Calculated properties

1. KCrH3 (space group P6_3/mmc): DFT (r2SCAN) volume 15.2 Å³/atom
2. NiV3S6 (space group C2/m): DFT (r2SCAN) volume 16.7 Å³/atom
3. NSe2Br3 (space group P2_1/m): r2SCAN+D4 volume 28.2 Å³/atom
4. RbAuSeO4 (space group P21/m): r2SCAN+rVV10 volume 17.7 Å³/atom
5. PdZrF6 (space group R-3): DFT (PBE) volume 18.0 Å³/atom
6. Ba3P2Se8 (space group C2): DFT (r2SCAN) volume 30.0 Å³/atom
7. Cs2ZrI4Cl2 (space group I4/mmm): r2SCAN+rVV10 volume 39.8 Å³/atom
8. Na4P2S7 (space group Fmm2): r2SCAN+rVV10 volume 22.2 Å³/atom
9. LiMn5Ge2 (space group I-42d): DFT (r2SCAN) volume 13.9 Å³/atom
10. Mn2RuPd6Pt3 (space group P-3m1): DFT (r2SCAN) volume 14.9 Å³/atom
11. TiNF (space group P4/nmm): hybrid DFT (HSE06) volume 12.3 Å³/atom
12. MnFeIr2 (space group I4/mmm): DFT (r2SCAN) volume 13.6 Å³/atom